Computed values

monoclinic ZnScSb2 in Cm was studied in r2SCAN, where its shear modulus equals 24.4 GPa, its Young's modulus equals 65.3 GPa, its Poisson ratio equals 0.34, its density equals 6.51 g/cm³, its hydrostatic bulk modulus equals 66.0 GPa and its universal anisotropy index equals 1.0.